Computed values

tetragonal Pd₅SbTi (P4/mmm) was studied in PBEsol (remark: without LO-TO splitting), where its highest Γ-point phonon frequency equals 237 cm-1.
tetragonal PtTa₇ (I4/mmm) was studied in PBEsol+SOC, where its D(E) averaged from about 0.2 eV below to about 0.2 eV above EF equals 0.705 states/eV per atom.
MgCu4Tl (F-43m) was studied in r2SCAN, where its heat of formation equals 0.0 eV atom⁻¹.
Within r2SCAN, AlB2-type zirconium diboride (-0.8% uniaxial strain along [1-100]) is found to have a mean transverse normal strain of 0.119 %.
Within r2SCAN, tetragonal Bi₂GaIn (I4̄2d) is found to have a length of lattice vector a of 6.563 Å, a lattice constant c of 13.06 Å, a density of 7.116 g/cm3 and an average nearest-neighbor distance of 2.798 Å.
Within RS-DDH, BaLa2SnO6 (R3) is found to have a calculated band gap of 5.5 eV.
monoclinic La₂MgO₆Ti (C2/m) (+2.4% uniaxial strain along [001], other dimensions held) was studied in r2SCAN, where its average nearest-neighbor distance equals 2.068 Å, its distance from titanium to the closest atom in its first coordination shell equals 1.967 Å and its first-shell Ti bond distance (max.) equals 1.971 Å.
Within PET-OMat-S (machine-learned potential), orthorhombic BNTi₂ (Cmcm) (+0.75% shear strain between [100] and [010]) is found to have a strain energy Es of 0.213 meV/atom and a shear stress τ of 0.972 GPa.
Within HSE06, monoclinic AgLu₂OP₂ (C2/m) is found to have a calculated smallest direct gap of 0.440 eV.
Within PET-OMat-S (machine-learned potential), tetragonal CaY₃ (P4/mmm) is found to have a heat of formation of 0.1 eV atom⁻¹.
Within r2SCAN+rVV10, Co5Si (P2/m) is found to have a D(E) averaged from about 0.4 eV below to about 0.4 eV above EF of 0.761 states/eV per atom, a spin polarization near EF of -56.53 % and a largest on-site spin moment of 1.747 μ_B.
Within MACE-MPA-0 (machine-learned potential), HfSi6C2Ge5 (R3m) is found to have a VRH shear modulus G of 29.11 GPa, a Hill Young's modulus EH of 78.35 GPa, a c11 of 131.7 GPa, a c12 of 66.36 GPa, a c13 of 55.01 GPa and a c33 of 146.1 GPa.